1. Zn4Ni5La3 [Cm], nonmagnetic calculation: r2SCAN ρ_calc 7.97 g cm⁻³, atomisation energy per atom 3.67 eV per atom, DOS at the Fermi level 0.629 per eV per atom
2. MnLiCl3 [R3c]: HSE06 spin-alignment-induced bandgap narrowing in HSE06 0.68 eV, HSE06 band gap in the ferromagnetic state 4.89 eV